First-principles data

Calculations on β1-ZnNi with rev-vdW-DF2 (remark: not checked against measurements) yield a Gibbs free energy of formation at 200 °C (harmonic approximation) of -0.243 eV per atom, a Gibbs free energy of formation at 300 °C (harmonic approximation) of -0.239 eV per atom and a Gibbs free energy of formation at 400 °C (harmonic approximation) of -0.235 eV per atom.
Calculations on MoF5 [C2/m, #12] with optB88-vdW//rev-vdW-DF2 (remark: not checked against measurements; has imaginary modes; open d shells are described poorly without a U) yield a harmonic-phonon reaction free energy for formation from solid Mo and F2 gas (200 °C, 1 bar) of -2.296 eV per atom, a harmonic-phonon reaction free energy for formation from solid Mo and F2 gas (300 °C, 1 bar) of -2.235 eV per atom and a harmonic-phonon reaction free energy for formation from solid Mo and F2 gas (400 °C, 1 bar) of -2.175 eV per atom.
With rev-vdW-DF2, we obtain for Ti7P4 [C2/m, #12] (remark: not checked against measurements) a harmonic Gibbs free energy of formation at 200 °C from solid Ti and black phosphorus of -1.142 eV per atom, a harmonic Gibbs free energy of formation at 300 °C from solid Ti and black phosphorus of -1.136 eV per atom and a harmonic Gibbs free energy of formation at 400 °C from solid Ti and black phosphorus of -1.129 eV per atom.
With rev-vdW-DF2, we obtain for C15 Al2Sc (remark: not checked against measurements) a Gibbs free energy of formation at 200 °C (harmonic approximation) of -0.473 eV per atom, a Gibbs free energy of formation at 300 °C (harmonic approximation) of -0.469 eV per atom and a Gibbs free energy of formation at 400 °C (harmonic approximation) of -0.464 eV per atom.
With r²SCAN+rVV10//rev-vdW-DF2, we obtain for Ta5B6 [Cmmm] (remark: not checked against measurements) a Gibbs free energy of formation at 200 °C (harmonic approximation) of -0.854 eV per atom, a Gibbs free energy of formation at 300 °C (harmonic approximation) of -0.851 eV per atom and a Gibbs free energy of formation at 400 °C (harmonic approximation) of -0.847 eV per atom.
Calculations on Al3Pd5 [Pbam, #55] with optB88-vdW//rev-vdW-DF2 (remark: not checked against measurements; counts from a falsely ferromagnetic state of an element) yield a Gibbs free energy of formation at 200 °C (harmonic approximation) of -0.839 eV per atom, a Gibbs free energy of formation at 300 °C (harmonic approximation) of -0.839 eV per atom and a Gibbs free energy of formation at 400 °C (harmonic approximation) of -0.838 eV per atom.
Calculations on TaI4 [P-1, #2] with rev-vdW-DF2 (remark: not checked against measurements) yield a harmonic-phonon reaction free energy for formation from solid Ta and I2 gas (200 °C, 1 bar) of -0.432 eV per atom, a harmonic-phonon reaction free energy for formation from solid Ta and I2 gas (300 °C, 1 bar) of -0.370 eV per atom and a harmonic-phonon reaction free energy for formation from solid Ta and I2 gas (400 °C, 1 bar) of -0.309 eV per atom.
With rev-vdW-DF2, we obtain for IrP2 [P21/c, #14] (remark: not checked against measurements) a harmonic Gibbs free energy of formation at 200 °C from solid Ir and black phosphorus of -0.700 eV per atom, a harmonic Gibbs free energy of formation at 300 °C from solid Ir and black phosphorus of -0.693 eV per atom and a harmonic Gibbs free energy of formation at 400 °C from solid Ir and black phosphorus of -0.685 eV per atom.
With optB88-vdW//rev-vdW-DF2, we obtain for Sc2C3 [I-43d, #220] (remark: not checked against measurements; has imaginary modes) a Gibbs free energy of formation at 200 °C (harmonic approximation) of -0.466 eV per atom, a Gibbs free energy of formation at 300 °C (harmonic approximation) of -0.472 eV per atom and a Gibbs free energy of formation at 400 °C (harmonic approximation) of -0.479 eV per atom.
With RPBE//rev-vdW-DF2, we obtain for NbP [I41md, #109] (remark: not checked against measurements) a harmonic Gibbs free energy of formation at 200 °C from solid Nb and black phosphorus of -0.971 eV per atom, a harmonic Gibbs free energy of formation at 300 °C from solid Nb and black phosphorus of -0.962 eV per atom and a harmonic Gibbs free energy of formation at 400 °C from solid Nb and black phosphorus of -0.954 eV per atom.
With RPBE//rev-vdW-DF2, we obtain for Ni5P4 [P63mc, #186] (remark: not checked against measurements) a harmonic Gibbs free energy of formation at 200 °C from solid Ni and black phosphorus of -0.459 eV per atom, a harmonic Gibbs free energy of formation at 300 °C from solid Ni and black phosphorus of -0.458 eV per atom and a harmonic Gibbs free energy of formation at 400 °C from solid Ni and black phosphorus of -0.457 eV per atom.
Calculations on PdP3 [Im-3, #204] with rev-vdW-DF2 (remark: not checked against measurements; counts from a falsely ferromagnetic state of an element) yield a harmonic Gibbs free energy of formation at 200 °C from solid Pd and black phosphorus of -0.266 eV per atom, a harmonic Gibbs free energy of formation at 300 °C from solid Pd and black phosphorus of -0.264 eV per atom and a harmonic Gibbs free energy of formation at 400 °C from solid Pd and black phosphorus of -0.261 eV per atom.